Crystal, System, Method, Remark, Result
the reaction Ni(tmeda)Cl2* + AlI2* → Ni(tmeda)Cl* + AlClI2* on Al-terminated NiAl(100), tmeda: tetramethylethylenediamine, harmonic transition-state theory on optB88-vdW//rev-vdW-DF2, "the same calculation in rev-vdW-DF2 missed its lab check on barriers; an adsorbate has partly split; the barrier may be far too high, as the path may not begin at the reactant's lowest pose; only an estimate, as no saddle converged; further bonds break past the saddle", "log10 of the forward rate constant in s⁻¹ (200 °C, per site at unit coverages) 1.5; log10 of the forward rate constant in s⁻¹ (300 °C, per site at unit coverages) 3.6; log10 of the forward rate constant in s⁻¹ (400 °C, per site at unit coverages) 5.1"
the reaction SiIN(C(CH3)(NCH(CH3)2))(CH(CH3)2)* → iPr-amd* + SiI* on Co/Si-terminated CoSi2(110), "iPr-amd: N,N'-diisopropylacetamidinate", harmonic transition-state theory on r2SCAN+rVV10//rev-vdW-DF2, "the same calculation in rev-vdW-DF2 missed its lab check on barriers; no saddle, as the path falls straight to the products", "log10 of the forward rate constant in s⁻¹ (200 °C) 8.4; log10 of the forward rate constant in s⁻¹ (300 °C) 9.0; log10 of the forward rate constant in s⁻¹ (400 °C) 9.4; log10 of the backward rate constant in s⁻¹ (300 °C, per site at unit coverages) 1.1"
reaction Mo(N(CH3)2)4* → Mo(CH3NCH2)(N(CH3)2)3* + H* on Mo/Si-terminated tetragonal MoSi2(110), -, harmonic transition-state theory on rev-vdW-DF2, this method missed its lab check on barriers, "log10 of the forward rate constant in s⁻¹ (200 °C) 8.0; log10 of the forward rate constant in s⁻¹ (300 °C) 8.8; log10 of the forward rate constant in s⁻¹ (400 °C) 9.5; log10 of the backward rate constant in s⁻¹ (300 °C, per site at unit coverages) 6.9; log10 of the reaction probability per collision from the gas (300 °C) 0.0"
the reaction Ti(CH3NCH2)(N(CH3)2)* → Ti(N(CH3)2)* + CH3NCH2* on Al-terminated Al3Ti(110) precovered with 8.6 C per nm², 1.4 nm² cell, harmonic transition-state theory on RPBE//rev-vdW-DF2, "the surface itself rearranges; the layer rearranges into a higher form than its reference, and a lower one may exist; the layer has a lower arrangement that the search missed; the barrier may be too high, as the path starts above the reactants' lowest state; may include a further rebuilding of the surface", log10 of the forward rate constant in s⁻¹ (200 °C) -2.8; log10 of the forward rate constant in s⁻¹ (300 °C) 0.1; log10 of the forward rate constant in s⁻¹ (400 °C) 2.1
the reaction CoCp(CO)2* → Co(cyclo[CCHCHCHCH])(CO)2* + H* on Co/Si-terminated CoSi(100) precovered with 5.1 I per nm², 1.56 nm² cell, harmonic transition-state theory on r2SCAN+rVV10//rev-vdW-DF2, "the same calculation in rev-vdW-DF2 missed its lab check on clean surfaces' barriers; the barrier may be too high, as the path starts above the reactants' lowest state; the slab's lower magnetic state isn't used; may be too fast, as any rise to the separated fragments isn't counted", "log10 of the forward rate constant in s⁻¹ (200 °C) 7.9; log10 of the forward rate constant in s⁻¹ (300 °C) 8.7; log10 of the forward rate constant in s⁻¹ (400 °C) 9.4; log10 of the reaction probability per collision from the gas (300 °C, if the layer doesn't block it) -5.4"
decomposition of HCHO* into HCO* and H* over Rh(111) with MeCp preadsorbed at 1.9 × 10¹⁴ cm⁻², in-plane cell area 1.57 nm², harmonic transition-state theory on rev-vdW-DF2, this method missed its lab check on clean surfaces' barriers, "log10 of the forward rate constant in s⁻¹ (200 °C) 13.0; log10 of the forward rate constant in s⁻¹ (300 °C) 13.1; log10 of the forward rate constant in s⁻¹ (400 °C) 13.1; log10 of the backward rate constant in s⁻¹ (300 °C, per site at unit coverages) 6.7"
the reaction CH3CN* → CH2CN* + H* on Al/Co-terminated CoAl(110) precovered with 14.3 Al per nm², 0.91 nm² cell, harmonic transition-state theory on rev-vdW-DF2, this method missed its lab check on clean surfaces' barriers, "log10 of the forward rate constant in s⁻¹ (200 °C) 4.0; log10 of the forward rate constant in s⁻¹ (300 °C) 5.5; log10 of the forward rate constant in s⁻¹ (400 °C) 6.6; log10 of the backward rate constant in s⁻¹ (300 °C, per site at unit coverages) 1.2; log10 of the reaction probability per collision from the gas (300 °C) -0.2"
H2O* → OH* + H* step on the (10-15) facet of Ru precovered with 2.2 TMM per nm², "1.35 nm² cell, tmm: trimethylenemethane", harmonic transition-state theory on rev-vdW-DF2, this method missed its lab check on clean surfaces' barriers; the layer rearranges into a lower form than its reference; the layer has a lower arrangement that the search missed; counts from the reactant's rearranged layer; the search may have missed a lower arrangement of the layer, log10 of the forward rate constant in s⁻¹ (200 °C) 8.0; log10 of the forward rate constant in s⁻¹ (300 °C) 8.8; log10 of the forward rate constant in s⁻¹ (400 °C) 9.4
the reaction Mo(NH3)(CO)5* → Mo(NH2)(CO)5* + H* on Mo/N-terminated β-Mo2N(001), -, harmonic transition-state theory on RPBE//rev-vdW-DF2, "only an estimate, as no saddle converged", "log10 of the forward rate constant in s⁻¹ (200 °C) -7.8; log10 of the forward rate constant in s⁻¹ (300 °C) -4.2; log10 of the forward rate constant in s⁻¹ (400 °C) -1.6; log10 of the backward rate constant in s⁻¹ (300 °C, per site at unit coverages) -3.4"
the reaction Zr(C2H4)CpCl2* → ZrCpCl2* + C2H4* on Al-terminated D023-ZrAl3(110), -, harmonic transition-state theory on optB88-vdW//rev-vdW-DF2, the same calculation in rev-vdW-DF2 missed its lab check on barriers, "log10 of the forward rate constant in s⁻¹ (200 °C) 12.0; log10 of the forward rate constant in s⁻¹ (300 °C) 12.1; log10 of the forward rate constant in s⁻¹ (400 °C) 12.2; log10 of the backward rate constant in s⁻¹ (300 °C, per site at unit coverages) 8.0"
Al(CH3)2_ads + CuCl_ads → Al(CH3)2Cl_ads + Cu_ads on mixed Al/Cu-terminated θ-CuAl2(101), -, harmonic transition-state theory on optB88-vdW//rev-vdW-DF2, "the same calculation in rev-vdW-DF2 missed its lab check on barriers; the saddle is only one stage's, and another may be higher; DFT didn't follow the whole path", "log10 of the forward rate constant in s⁻¹ (200 °C, per site at unit coverages) 12.2; log10 of the forward rate constant in s⁻¹ (300 °C, per site at unit coverages) 12.0; log10 of the forward rate constant in s⁻¹ (400 °C, per site at unit coverages) 11.9; log10 of the backward rate constant in s⁻¹ (300 °C, per site at unit coverages) 10.4"
Si3H8* + F* → SiH3SiH2SiH2* + HF* on Si-terminated Mo3Si(110) with a F precoverage of 14.8 per nm², in-plane cell area 1.35 nm², harmonic transition-state theory on optB88-vdW//rev-vdW-DF2, "the same calculation in rev-vdW-DF2 missed its lab check on clean surfaces' barriers; the surface itself rearranges; the layer rearranges into a lower form than its reference; it may split as it lands; the layer has a lower arrangement that the search missed; the barrier may be too high, as the path starts above the reactants' lowest state; the layer rearranges into a higher form than its reference, and a lower one may exist; may include a further rebuilding of the surface", "log10 of the forward rate constant in s⁻¹ (200 °C, per site at unit coverages) -18.0; log10 of the forward rate constant in s⁻¹ (300 °C, per site at unit coverages) -13.1; log10 of the forward rate constant in s⁻¹ (400 °C, per site at unit coverages) -9.6"
the reaction CO* → C* + O* on Al/Ru-terminated RuAl(110), -, harmonic transition-state theory on optB88-vdW//rev-vdW-DF2, the same calculation in rev-vdW-DF2 missed its lab check on barriers, "log10 of the forward rate constant in s⁻¹ (200 °C) -6.1; log10 of the forward rate constant in s⁻¹ (300 °C) -3.0; log10 of the forward rate constant in s⁻¹ (400 °C) -0.8; log10 of the backward rate constant in s⁻¹ (300 °C, per site at unit coverages) -2.3; log10 of the reaction probability per collision from the gas (300 °C) -0.2"
the reaction MoOI* → MoI* + O* on Si-terminated Mo5Si3(110), -, harmonic transition-state theory on RPBE//rev-vdW-DF2, -, "log10 of the forward rate constant in s⁻¹ (200 °C) 8.3; log10 of the forward rate constant in s⁻¹ (300 °C) 9.0; log10 of the forward rate constant in s⁻¹ (400 °C) 9.6; log10 of the backward rate constant in s⁻¹ (300 °C, per site at unit coverages) 8.5"
step cyclo[CH(SiI2)CHCHCHCH]* → (C5H5)* + SiI2* on Ni/Si-terminated NiSi(010) (axes b < a < c), -, harmonic transition-state theory on RPBE//rev-vdW-DF2, "a bond is so stretched that an adsorbate may be little more than its pieces; the barrier may be far too high, as the path may not begin at the reactant's lowest pose", log10 of the forward rate constant in s⁻¹ (200 °C) 4.4; log10 of the forward rate constant in s⁻¹ (300 °C) 5.9; log10 of the forward rate constant in s⁻¹ (400 °C) 7.0
reaction HfCp2* → Hf(cyclo[CCHCHCHCH])(Cp)* + H* on Si-terminated HfSi(210) (axes b < c < a), -, harmonic transition-state theory on optB88-vdW//rev-vdW-DF2, the same calculation in rev-vdW-DF2 missed its lab check on barriers, "log10 of the forward rate constant in s⁻¹ (200 °C) 9.0; log10 of the forward rate constant in s⁻¹ (300 °C) 9.7; log10 of the forward rate constant in s⁻¹ (400 °C) 10.2; log10 of the backward rate constant in s⁻¹ (300 °C, per site at unit coverages) 4.8"
the reaction MoO(PhMe)* → MoO* + PhMe* on Mo(110), -, harmonic transition-state theory on RPBE//rev-vdW-DF2, "an adsorbate's ring lies on the surface, and has nearly left its metal; the saddle has no imaginary mode on a rigid slab", log10 of the forward rate constant in s⁻¹ (200 °C) 4.0; log10 of the forward rate constant in s⁻¹ (300 °C) 5.6; log10 of the forward rate constant in s⁻¹ (400 °C) 6.7
conversion of surface-bound SiH(CH3)3 to surface-bound Si(CH3)3 and one H adatom on Ir(111) with acac preadsorbed at an areal density of 3.1 nm⁻², "1.61 nm² cell, acac: acetylacetonate", harmonic transition-state theory on rev-vdW-DF2, "this method missed its lab check on clean surfaces' barriers; the layer has a lower arrangement that the search missed; the barrier may be too high, as the path starts above the reactants' lowest state; the layer rearranges into a higher form than its reference, and a lower one may exist; the search may have missed a lower arrangement of the layer; may be too fast, as any rise to the separated fragments isn't counted", "log10 of the forward rate constant in s⁻¹ (200 °C) -1.5; log10 of the forward rate constant in s⁻¹ (300 °C) 0.5; log10 of the forward rate constant in s⁻¹ (400 °C) 1.8; log10 of the reaction probability per collision from the gas (300 °C, if the layer doesn't block it) -12.9"
CHCHN(a) → C2H2(a) + N(a) on the Al-terminated (10-11) face of Ni2Al3, -, harmonic transition-state theory on RPBE//rev-vdW-DF2, the surface itself rearranges; a much lower path may exist, "log10 of the forward rate constant in s⁻¹ (200 °C) 0.3; log10 of the forward rate constant in s⁻¹ (300 °C) 2.6; log10 of the forward rate constant in s⁻¹ (400 °C) 4.1; log10 of the backward rate constant in s⁻¹ (300 °C, per site at unit coverages) -6.6"
reaction TaCp(NH)(CO)2* → TaCp(CO)2* + NH* on N-terminated ε-TaN(10-11), -, harmonic transition-state theory on RPBE//rev-vdW-DF2, "the barrier may be far too high, as the path may not begin at the reactant's lowest pose; only an estimate, as no saddle converged", log10 of the forward rate constant in s⁻¹ (200 °C) 5.6; log10 of the forward rate constant in s⁻¹ (300 °C) 6.9; log10 of the forward rate constant in s⁻¹ (400 °C) 7.9
the reaction SiH4* + Br* → SiH3* + HBr* on Si-terminated tetragonal WSi2(112) precovered with 6.4 Br per nm², 1.24 nm² cell, harmonic transition-state theory on optB88-vdW//rev-vdW-DF2, "the same calculation in rev-vdW-DF2 missed its lab check on clean surfaces' barriers; the surface itself rearranges; the layer rearranges into a higher form than its reference, and a lower one may exist; the layer has a lower arrangement that the search missed; the barrier may be too high, as the path starts above the reactants' lowest state", "log10 of the forward rate constant in s⁻¹ (200 °C, per site at unit coverages) -12.3; log10 of the forward rate constant in s⁻¹ (300 °C, per site at unit coverages) -8.1; log10 of the forward rate constant in s⁻¹ (400 °C, per site at unit coverages) -5.1"
reaction Ti(N(CH3)2)3(Cp)* → Ti(N(CH3)2)2(Cp)* + N(CH3)2* on Si/Ti-terminated C54-TiSi2(131) (axes a < b < c), -, harmonic transition-state theory on optB88-vdW//rev-vdW-DF2, "the same calculation in rev-vdW-DF2 missed its lab check on barriers; an adsorbate's ring lies on the surface, and has nearly left its metal", log10 of the forward rate constant in s⁻¹ (200 °C) 3.6; log10 of the forward rate constant in s⁻¹ (300 °C) 5.3; log10 of the forward rate constant in s⁻¹ (400 °C) 6.5
reaction Si2H6* + F* → SiH3SiH2* + HF* on Ru/Si-terminated CsCl-type RuSi(110) precovered with 12.3 F per nm², in-plane cell area 0.97 nm², harmonic transition-state theory on RPBE//rev-vdW-DF2, "the surface itself rearranges; the layer rearranges into a lower form than its reference; an adsorbed state may be short-lived; it may split as it lands; the layer has a lower arrangement that the search missed; may include a further rebuilding of the surface; only an estimate, as no saddle converged", "log10 of the forward rate constant in s⁻¹ (200 °C, per site at unit coverages) -10.7; log10 of the forward rate constant in s⁻¹ (300 °C, per site at unit coverages) -7.1; log10 of the forward rate constant in s⁻¹ (400 °C, per site at unit coverages) -4.5"
"SiH3N(CH3)2(ads) → SiH2N(CH3)2(ads) + H(ads) on Si-terminated IrSi(011), axes b < a < c, at an F precoverage of 5.1 nm⁻²", in-plane cell area 1.57 nm², harmonic transition-state theory on r2SCAN+rVV10//rev-vdW-DF2, "the same calculation in rev-vdW-DF2 missed its lab check on clean surfaces' barriers; it may split as it lands; only an estimate, as no saddle converged; may be too fast, as any rise to the separated fragments isn't counted", log10 of the forward rate constant in s⁻¹ (200 °C) 11.2; log10 of the forward rate constant in s⁻¹ (300 °C) 11.4; log10 of the forward rate constant in s⁻¹ (400 °C) 11.6